Simulation summary

The etch step (*Ge)(*GeH)2Ge(NH2) + HF(g) → (*Ge)(*GeH)GeF(NH2) + *GeH2 (HF breaking the Ge-Ge chain bond) on Ge(110), with one H on each top Ge atom (1.36 nm² cell) was studied in transition-state theory on r2SCAN+rVV10 (remark: this method missed its lab check on barriers), where its log10 of the forward rate per vacant site (s⁻¹) from the gas at a reactant partial pressure of 1 Torr and 25 °C equals -24.1, its log10 of the forward rate per vacant site (s⁻¹) from the gas at a reactant partial pressure of 1 Torr and 250 °C equals -12.7, its log10 of the forward rate per vacant site (s⁻¹) from the gas at a reactant partial pressure of 1 Torr and 600 °C equals -6.5, its log10 k (k in s⁻¹, reaction from the adsorbed state, 25 °C) equals -23.7, its log10 k (k in s⁻¹, reaction from the adsorbed state, 250 °C) equals -8.1 and its log10 k (k in s⁻¹, reaction from the adsorbed state, 600 °C) equals 0.3.

The etch step H(g) → H (on the site's own Si), with the surface's Si-C parted (the first reaction of H• near the Si-O back bond of (*CH2)2(*O)SiF; CH2 in place of two of the site's O neighbours) on low-cristobalite SiO2(101) carrying 4.9 single silanol (≡Si–OH) sites per nm² (1.63 nm² cell) was studied in transition-state theory on HSE06-D3(BJ)//r2SCAN+rVV10 with a ωB97M-V cluster correction (remark: r2SCAN+rVV10 missed its lab check on barriers; another bond may react more easily; semilocal DFT tends to lower or remove radicals' barriers), where its log10 of the forward rate per vacant site (s⁻¹) from the gas at a reactant partial pressure of 1 Torr and 25 °C equals -11.3, its log10 of the forward rate per vacant site (s⁻¹) from the gas at a reactant partial pressure of 1 Torr and 250 °C equals -4.4 and its log10 of the forward rate per vacant site (s⁻¹) from the gas at a reactant partial pressure of 1 Torr and 600 °C equals -0.8.

The reaction N-WCl4* + N2H4 → N-WCl3(NHNH2)* + HCl (co-reactant's ligand exchange; following N-H* + WCl5 → N-WCl4* + HCl; the grafted W is bonded to one N of the surface; one surface proton has also moved) on beta-Si3N4 (0001) surface, 6.0 NH2/nm² + 6.0 NH/nm² (1.50 nm² cell) was studied in transition-state theory on ωB97M-V//r2SCAN+rVV10 (remark: r2SCAN+rVV10 missed its lab check on barriers; a lower path may exist; the products lie above the transition state), where its log10 of the rate in s⁻¹ per unoccupied site for gas-phase reactant at 1 Torr crossing the barrier at 200 °C equals 0.8, its log10 of the rate in s⁻¹ per unoccupied site for gas-phase reactant at 1 Torr crossing the barrier at 300 °C equals 1.0, its log10 of the rate in s⁻¹ per unoccupied site for gas-phase reactant at 1 Torr crossing the barrier at 400 °C equals 1.2, its log10 of the surface reaction rate constant in s⁻¹, starting from the adsorbed state, at 100 °C equals -1.4, its log10 of the surface reaction rate constant in s⁻¹, starting from the adsorbed state, at 200 °C equals 1.7 and its log10 of the surface reaction rate constant in s⁻¹, starting from the adsorbed state, at 300 °C equals 3.8.

Within transition-state theory on HSE06-D3(BJ)//r2SCAN+rVV10, the etch step (*Si)GeH2Cl + H2O(g) → *SiH + GeH2Cl(OH)(g) (H2O breaking the last Ge-Si back bond) on Si(111), with one H on each top Si atom (1.15 nm² cell) (remark: r2SCAN+rVV10 missed its lab check on barriers; a lower path may exist) is found to have a log10 of the forward rate per vacant site (s⁻¹) from the gas at a reactant partial pressure of 1 Torr and 25 °C of -25.0, a log10 of the forward rate per vacant site (s⁻¹) from the gas at a reactant partial pressure of 1 Torr and 250 °C of -13.4, a log10 of the forward rate per vacant site (s⁻¹) from the gas at a reactant partial pressure of 1 Torr and 600 °C of -7.1, a log10 k (k in s⁻¹, reaction from the adsorbed state, 25 °C) of -19.7 and a log10 k (k in s⁻¹, reaction from the adsorbed state, 250 °C) of -6.9.